Calculations on C12H6MnN2O4 (C2/c, no. 15) with r²SCAN+rVV10 yield a distance between the nearest carbon and hydrogen atoms of 1.08 Å, a distance between the nearest carbon and oxygen atoms of 1.25 Å, a distance between the nearest carbon and nitrogen atoms of 1.34 Å, a nearest-neighbour C–C distance of 1.39 Å and a distance between the nearest manganese and oxygen atoms of 2.12 Å.
Calculations on Ca2Rh3PtSi4 (P-4m2, no. 115) with r2SCAN meta-GGA yield a Vzz at the Ca nucleus of 1.30 ×10²¹ V/m², an asymmetry parameter of the electric field gradient at Ca of 0.05, a magnitude of e²qQ/h at the Ca site of 1.28 MHz and a frequency of the uppermost Ca NQR line of 0.275 MHz.
Calculations on ScAm(BO3)2 (R-3, no. 148) with r2SCAN meta-GGA yield a Sc 3d PDOS per atom integrated over occupied states of 1.1, a band center ε_3d − E_VBM of occupied Sc states of -4.91 eV, an Am 6d PDOS per atom integrated over occupied states of 1.0, a band center ε_6d − E_VBM of occupied Am states of -5.00 eV, an Am 5f PDOS per atom integrated over occupied states of 6.2 and a band center ε_5f − E_VBM of occupied Am states of -0.72 eV.
With r2SCAN meta-GGA, we obtain for Ni3Zn22 (C2/m, no. 12) a resistivity × MFP, worst axis of 17.4 ×10⁻¹⁶ Ω m².